| Compound | Symmetry | System | Method | Remark | Result |
|---|---|---|---|---|---|
| Cs2BeI4 | C2/m, #12 | (001) surface plane | band alignment in G0W0 (on r²SCAN's bands) | about 0.8 eV less on a face of like energy | IP (G0W0, most stable surface) 7.19 eV; electron affinity χ of the lowest-energy surface from G_0W_0 1.34 eV |
| CdB2O4 | P63 | - | r2SCAN meta-GGA | - | magnetization M 0.00 μ_B/atom |
| Ti2MoB4C | R-3m | - | r2SCAN meta-GGA | - | magnetization M 0.00 μ_B/atom |
| CuSc2SbTe2 | P2/m, #10 | - | r²SCAN+rVV10 | - | formation energy -0.98 eV/atom |
| Al2Si2O7 | Aea2, #41 | F incorporated on the O sublattice (F_O) | the study of a defect (r²SCAN, against HSE06's band edges, with one trapped carrier's self-interaction removed) | - | ΔE_f of the defect at midgap under optimal growth conditions for its formation 0.45 eV |
| molybdenum mononitride (MoN) | Pnma, #62 | (101) surface plane, slab: large | r2SCAN meta-GGA | - | ΔE_ads(CO) at the r²SCAN level -2.64 eV |
| cadmium perrhenate (CdRe2O8) | Pa-3, #205 | carriers: electrons | HSE06 with spin-orbit coupling where it matters, at 300 K | - | n-type DOS effective mass m_d* at the HSE06 level 4.71 m0 |
| BeSiAs2 | Pca2_1, #29 | H at an interstitial site (H_i) | the study of a defect (r²SCAN, against HSE06's band edges) | - | ΔE_f of the defect at midgap under optimal growth conditions for its formation 1.90 eV |
| InSbSe | P3m1 | (10-13) surface | r2SCAN meta-GGA | may be polar | surface formation energy 0.48 J m⁻² |
| BeAl2SnN4 | Cm, #8 | - | r2SCAN meta-GGA | - | mean atomic volume 10.7 Å³/atom |
| I-copper tungsten sulfide | I-42m, #121 | (001) surface plane | r2SCAN meta-GGA | - | surface formation energy 0.05 J m⁻² |
| Li2CaO2 | P-3m1, #164 | - | r2SCAN meta-GGA | - | hole self-trapping energy 0.40 eV; self-trapped hole level depth 1.34 eV |
| Zn3(BO3)2 | P-1 | - | r2SCAN meta-GGA | - | computed min. direct gap 3.57 eV |
| (COS)(CO2)7 | P2_1, #4 | (010) surface plane | r²SCAN+rVV10 | - | surface formation energy 0.12 J m⁻² |
| Th3UC4 | Cmmm, #65 | - | DFT (PBEsol) | - | crystal density 11.76 g/cm3; energy relative to the most stable decomposition products 58 meV/atom; electronic DOS g(E_F) 0.83 per eV per atom |
| Cu2BeSiSe2S2 | C2, #5 | - | HSE06 hybrid DFT | - | computed min. direct gap 2.34 eV; computed fundamental gap including spin–orbit effects 2.27 eV; crystal density 4.39 g/cm3; energy relative to the most stable decomposition products 46 meV/atom |